At the r²SCAN level, Sr2Ga2SiO7 in P21 (at 300 K) shows an a-axis phonon thermal conductivity κph of 2.4 W/m·K, a κL,b of 2.8 W/m·K and a c-axis lattice thermal conductivity of 2.5 W/m·K. At the r2SCAN with spin–orbit coupling level, holes in Cu1 Hg2 In1 S4 in Pmn2_1, #31 (remark: The undoped crystal's own electrons and holes change the coefficient by 10 μV/K or more up to 10¹⁹ per cm³ at 300 K, up to 10²⁰ at 600 K and up to 10²⁰ at 900 K, and the second set's often at heavier doping and lower temperature too. Those values, of which some even have their sign reversed, hang on the gap, and on giving electrons and holes the same relaxation time. r2SCAN usually makes a gap too narrow. HSE06 gives these bands a gap of 0.73 eV) shows a maximum power factor divided by relaxation time at 300 K with a Seebeck coefficient magnitude of at least 100 μV/K of 8.9 ×10¹⁰ W/(m K² s). At the r2SCAN+rVV10 level, Ga2 Mg1 S2 Se2 in R-3m, #166 (300 K) shows a lattice thermal conductivity of 13 W/m·K, an isotope-pure lattice thermal conductivity (LTC) of 14 W/m·K, a lattice thermal conductivity including grain-boundary scattering (100 nm grains) of 7.2 W/m·K, a lattice heat diffusivity of 7.9 mm²/s, a constant-volume volumetric heat capacity ρc_v of 1.68 MJ/(m³ K) and a Cv-weighted anharmonic phonon linewidth as % of frequency of 1.2. At the r2SCAN with spin–orbit coupling level, electrons in InAl2N3 in Cc shows a S (600 K, doping 1e+18 cm⁻³) of -407 uV/K, a S (600 K, doping 1e+19 cm⁻³) of -217 uV/K and a S (600 K, doping 1e+20 cm⁻³) of -74 uV/K.